Simulation summary

r²SCAN gives K3Si(NO3)F6 (#194) a mean onsite force constant of the potassium atoms of 38 N/m, a mean onsite force constant of the silicon atoms of 652 N/m, a mean onsite force constant of the nitrogen atoms of 943 N/m, a mean onsite force constant of the oxygen atoms of 372 N/m and a mean onsite force constant of the fluorine atoms of 178 N/m.
HSE06 + SOC gives SrGa2Te4 (#97) a Seebeck coefficient at zero doping and 600 K with 1/τ(E) ∝ DOS(E) of -560 uV/K and a Seebeck coefficient at zero doping and 900 K with 1/τ(E) ∝ DOS(E) of -412 uV/K.